Compound; Space group; Method; Volume per atom [Å3/atom]
GePb8C3; P3m1; r²SCAN+rVV10; 26